Calculated properties

## tetragonal Ge3Si3VW2 (I4mm), (110) facet, 9.1 Å thick
GAM results
density of states within about 0.2 eV of the Fermi level: 0.708 states/eV per atom

## tetragonal Pt-Zn-Ga compound Pt2ZnGa2 (P4/mbm), (100) facet, 10.4 Å thick
r²SCAN results
density of states within about 0.2 eV of the Fermi level: 0.411 states/eV per atom

## trigonal Rh-Al compound Rh2Al3 (P-3m1), (10-10) facet, 10.8 Å thick
LDA results
remark: doubtful
density of states within about 0.2 eV of the Fermi level: 0.476 states/eV per atom

## tetragonal hafnium molybdenum germanide (Hf4MoGe3) (I4/mcm), (101) facet, 7.0 Å thick
HSE06 results
density of states within about 0.2 eV of the Fermi level: 0.451 states/eV per atom

## tetragonal Hf-Ru-Rh compound Hf4RuRh3 (I4/mmm), (100) facet, 4.5 Å thick
PBEsol results
density of states within about 0.2 eV of the Fermi level: 0.675 states/eV per atom

## tetragonal Ru-Cu-Ga compound RuCuGa2 (P4/mmm)
HSE06 results
density of states within about 0.2 eV of the Fermi level: 0.212 states/eV per atom
mean Fermi velocity: 8.734 10⁵ m/s

## hexagonal Zr-Ni-Zn compound Zr2NiZn3 (P6_3/mmc), (10-10) facet, 13.2 Å thick
BEEF-vdW results
density of states within about 0.2 eV of the Fermi level: 1.034 states/eV per atom

## tetragonal C2Hf2N3Zr3 (I4/mmm)
N12 results
density of states within about 0.2 eV of the Fermi level: 0.256 states/eV per atom

## CoCu8 (I4/mmm), (001) surface, 7.1 Å film
r2SCAN+rVV10 results
density of states within about 0.2 eV of the Fermi level: 0.391 states/eV per atom
spin polarisation near the Fermi level: -8.52 %
largest spin moment on one atom: 1.958 μB

## CoPdSb2 (P-3m1)
HISS results
density of states within about 0.2 eV of the Fermi level: 0.413 states/eV per atom
mean Fermi velocity: 7.307 10⁵ m/s

## monoclinic cesium bismuth nitride (CsBiN) (C2/m), (010) facet, 8.1 Å thick
r²SCAN results
density of states within about 0.2 eV of the Fermi level: 0.642 states/eV per atom

## Ir3Rh, (111) film, about 9 Å thick, with Fe for the outermost Rh
HSE06 results
remark: doubtful
density of states within about 0.2 eV of the Fermi level: 0.754 states/eV per atom

## Ba2Mg6In (C2/m), (100) surface, 15.9 Å film
HISS results
remark: doubtful
density of states within about 0.2 eV of the Fermi level: 0.465 states/eV per atom

## TiNbFe4 (P-3m1), (10-10) surface, 4.0 Å film
r²SCAN results
remark: doubtful
density of states within about 0.2 eV of the Fermi level: 1.177 states/eV per atom
spin polarisation near the Fermi level: -38.91 %
largest spin moment on one atom: 2.829 μB

## tetragonal Mg-Pd-Sn compound Mg5Pd4Sn (P4/mmm), (110) facet, 4.4 Å thick
r2SCAN+D3(BJ)-ATM results
density of states within about 0.2 eV of the Fermi level: 0.340 states/eV per atom

## tetragonal Nb-Pd compound NbPd8 (I4/mmm), (100) facet, 8.2 Å thick
HSE06 results
density of states within about 0.2 eV of the Fermi level: 0.588 states/eV per atom

## YRh2Ga2 (P4/nmm), (100) surface, 8.4 Å film
BEEF-vdW results
density of states within about 0.2 eV of the Fermi level: 0.499 states/eV per atom

## SrTl (Pm-3m), (110) surface, 11.4 Å film
r2SCAN+D3(BJ) results
density of states within about 0.2 eV of the Fermi level: 0.616 states/eV per atom

## rhombohedral Sr-Ir-Cu-Zn compound SrIrCuZn (R3m), (11-20) facet, 6.4 Å thick
HSE06 results
density of states within about 0.2 eV of the Fermi level: 0.388 states/eV per atom

## orthorhombic barium silver aluminum selenide (BaAg2AlSe4) (I222)
HSE06 results
density of states within about 0.2 eV of the Fermi level: 0.299 states/eV per atom

## tetragonal Ir-Ni compound Ir2Ni (I4/mmm), (001) facet, 10.8 Å thick
mBEEF results
density of states within about 0.2 eV of the Fermi level: 1.415 states/eV per atom

## V8Pt (I4/mmm)
HSE06 results
density of states within about 0.2 eV of the Fermi level: 0.733 states/eV per atom

## Nb6Mo5Mn (Immm), (001) surface, 13.4 Å film
r²SCAN results
density of states within about 0.2 eV of the Fermi level: 0.811 states/eV per atom

## hexagonal Ba-Pt-Zn compound BaPtZn (P6_3/mmc), (11-20) facet, 8.8 Å thick
HSE06 results
density of states within about 0.2 eV of the Fermi level: 0.359 states/eV per atom